Computed values

Calculations on AlZn3Ta2 (P6_3/mmc) with r2SCAN meta-GGA yield a states at Fermi level with spin-orbit coupling of 0.41 per eV per atom and a cohesive energy with spin-orbit coupling of 4.10 eV/atom. With r2SCAN shifted to the HSE06 gap + spin-orbit coupling, we obtain for Pb2AgIBr4 (C2/m) a refractive index at 589 nm (at 25° from c) of 2.58, a refractive index at 589 nm (along b) of 2.91 and a refractive index at 589 nm (at 48° from a) of 2.92. With r2SCAN meta-GGA, we obtain for MgCaBa2 (P4mm) a permittivity at 633 nm (ε1) of -7.1 and a permittivity at 633 nm (ε2) of 8.4. Calculations on SnCoHf (P-62m) with r2SCAN meta-GGA yield a plasma frequency of 2.09 eV, a rms Fermi velocity of 3.59 ×10⁵ m/s, a resistivity times mean free path of 42.9 ×10⁻¹⁶ Ω m², a lowest plasma frequency of 0.83 eV, a highest plasma frequency of 3.42 eV and a resistivity times mean free path along best axis of 16.1 ×10⁻¹⁶ Ω m².